First-principles data

Within r2SCAN, CrLa2N3 [Immm, orthorhombic] is found to have a Drude plasma frequency of 1.87 eV, a root-mean-square Fermi velocity of 3.11 ×10⁵ m/s, a product of electrical resistivity ρ and carrier mean free path λ of 45.1 ×10⁻¹⁶ Ω m², a smallest principal plasma frequency of 0.52 eV, a largest principal plasma frequency of 3.16 eV and a ρλ product along the best axis of 16.1 ×10⁻¹⁶ Ω m².
AlPtRhMg [F-43m, cubic] was studied in r2SCAN, where its density of states at the Fermi level with spin-orbit coupling equals 0.39 per eV per atom and its cohesive energy including spin-orbit coupling equals 4.88 eV per atom.